When Hf5Si3 [I4/mcm] is calculated with r2SCAN, the mean interband ε2 from 800 to 2500 nm is 34.
We ran r2SCAN on Sr2Pd3Sb2As [Immm] and found that its mean interband ε2 from 800 to 2500 nm is 18.
When Y3ScZn4 [R-3m] is calculated with r2SCAN, the mean interband ε2 from 800 to 2500 nm is 14.
When Zr4AuZnC2 [P-6m2] is calculated with r2SCAN, the mean interband ε2 from 800 to 2500 nm is 38.
When Co2NiSb6 [P-31m] is calculated with r2SCAN, the mean interband ε2 from 800 to 2500 nm is 27.
When CuAl [Pmma] is calculated with r2SCAN, the mean interband ε2 from 800 to 2500 nm is 47.
We ran r2SCAN on Mg4AuZn [I422] and found that its mean interband ε2 from 800 to 2500 nm is 66.
When ordered Ba0.5Sr0.5Si [Amm2] is calculated with r2SCAN, the mean interband ε2 from 800 to 2500 nm is 10.
When Mg4MnTa3N8 [R-3m] is calculated with r2SCAN, the mean interband ε2 from 800 to 2500 nm is 3.7.
When La3Ge3Br2 [C2/m] is calculated with r2SCAN+rVV10, the mean interband ε2 from 800 to 2500 nm is 9.4.
When Ba4Pd2Au [I-42d] is calculated with r2SCAN, the mean interband ε2 from 800 to 2500 nm is 25.
When VW5Al2 [P-4m2] is calculated with r2SCAN, the mean interband ε2 from 800 to 2500 nm is 45.
When ZrPd2Ag [Pmmn] is calculated with r2SCAN, the mean interband ε2 from 800 to 2500 nm is 24.
We ran r2SCAN on ordered MoAs0.5P0.5 [Imm2] and found that its mean interband ε2 from 800 to 2500 nm is 22.
We ran r2SCAN on LaAgAl5 [P4/mmm] and found that its mean interband ε2 from 800 to 2500 nm is 35.
We ran r2SCAN on Y3SnS2 [Immm] and found that its mean interband ε2 from 800 to 2500 nm is 8.5.